Simulation summary

Formula; Symmetry; observed; Theory; Remark; Result
Ba2AlPuS5; Cmc21; -; hybrid DFT (HSE06); -; calculated direct band gap 1.93 eV
Ba2SbI; R-3m, #166; -; hybrid DFT (HSE06); -; "calculated direct band gap 1.60 eV; bandgap calculated with spin–orbit coupling (SOC) 1.34 eV; calculated minimum vertical band gap in the presence of SOC 1.49 eV"
TiVO4; C2; -; hybrid DFT (HSE06); -; calculated direct band gap 1.96 eV
CsNa2HgF6; C2/m, #12; -; hybrid DFT (HSE06); -; "calculated direct band gap 1.74 eV; bandgap calculated with spin–orbit coupling (SOC) 1.76 eV"
Ac5Mo2O12; C2/m, #12; -; hybrid DFT (HSE06); -; calculated direct band gap 0.19 eV
C10H14B2Cl4MnN2O4; P-1, #2; -; hybrid DFT (HSE06); -; calculated direct band gap 2.62 eV
C11H7N5; Cc, #9; -; r²SCAN+rVV10; -; calculated direct band gap 3.11 eV
Tl2Hg2PaI6; C2/m; -; hybrid DFT (HSE06); -; calculated direct band gap 2.64 eV
Ca3Cr2O7; Cmc21; -; hybrid DFT (HSE06); -; calculated direct band gap 2.46 eV
Bi2Se3; R-3c, #167; "Bi2Se3 (rhombohedral, R-3m): band gap 0.3 eV (single crystal); Bi2Se3 (tetradymite, R-3m): band gap 0.27 eV (298 K)"; hybrid DFT (HSE06); -; "calculated direct band gap 1.31 eV; bandgap calculated with spin–orbit coupling (SOC) 0.46 eV; calculated minimum vertical band gap in the presence of SOC 0.53 eV"
BaGe2O2N2; Pbcn, #60; -; hybrid DFT (HSE06); -; "calculated direct band gap 4.86 eV; bandgap calculated with spin–orbit coupling (SOC) 4.83 eV"
Li10Zn3Ge4O16; P1; -; hybrid DFT (HSE06); -; "calculated direct band gap 5.21 eV; bandgap calculated with spin–orbit coupling (SOC) 5.21 eV"
K6H3ClF2; C2/m; -; hybrid DFT (HSE06); -; "calculated direct band gap 4.94 eV; bandgap calculated with spin–orbit coupling (SOC) 4.64 eV"
KNa4F5; C2/m; -; hybrid DFT (HSE06); -; "calculated direct band gap 8.41 eV; bandgap calculated with spin–orbit coupling (SOC) 8.39 eV"
Sr2TmWO6; C2/m; -; hybrid DFT (HSE06); 4f levels left out; calculated direct band gap 1.29 eV
GaF3; Fd-3m, #227; GaF3 (R-3c): band gap 9.8 eV; hybrid DFT (HSE06); -; "calculated direct band gap 8.09 eV; bandgap calculated with spin–orbit coupling (SOC) 7.93 eV"